Calculated properties

## rhombohedral RuIrSi4 (11-20) (space group R-3m, rhombohedral), 8.0 Å slab
DFT-LDA results
remark: doubtful: it includes the strain energy of another functional's geometry
γ_surf: 1.66 J m-2

## rhombohedral Ti2CN (space group R-3m, rhombohedral), neutral missing Ti atom (v_Ti), periodic cell with 28 atoms
DFT (PBEsol) results
average outward displacement of the defect's nearest neighbors: 0.073 Å
greatest distance moved by any host atom: 0.094 Å